{"compound": "wurtzite AlN", "system": "beryllium dopant on an aluminum site, charge 0, spin 1/2, about C3v symmetry, nucleus: Al with 4 N at 1.89 to 1.91 Å, 4.97 Å from the atom with the most spin, mean of 3 alike", "method": "DD-PBE0 on HSE06 geometries", "quadrupole coupling eQVzz/h of ²⁷Al [MHz]": 1.53, "net spin on the atom (in its Voronoi cell) [electrons]": 0.002}